Simulation summary

Calculations on rhombohedral MgPd3O7 (0001) (R-3) with r2SCAN+rVV10 yield a surface energy per unit area of 0.45 J m⁻².
With r2SCAN+rVV10, we obtain for monoclinic Rb2TlP7 (100) (Cc) (remark: may be polar) a surface energy per unit area of 0.35 J m⁻².
Calculations on indium antimonide-IV (001) (Cmcm) with r2SCAN+rVV10 yield a surface energy per unit area of 0.46 J m⁻².
With r2SCAN, we obtain for the (001) surface of Hf2O3 (P-4m2) a surface energy per unit area of 1.56 J m⁻².